transition-state theory on CCSD(T)//PBE0-D3(BJ) with Lindemann falloff run on gas-phase reaction AlH2(Me-amd) → AlH + HMe-amd, HMe-amd: N,N'-dimethylacetamidine, Me-amd: N,N'-dimethylacetamidinate (remark: the same calculation in ωB97M-V missed its lab check on main-group rates; the saddle lies below the separated products; a bond opens before this saddle, over an unknown barrier) finished: log₁₀ kub (s⁻¹), upper bound at T = 300 °C and p(N₂) = 100 Pa = -11.2